Simulation summary

Hf2TiSe6 (P-31m), two-dimensional crystal, 1-layer | MS1 | computed band gap: 0.45 eV
In4AlAs5 (I-4), (100) surface, 14.2 Å film | N12-SX | computed band gap: 1.47 eV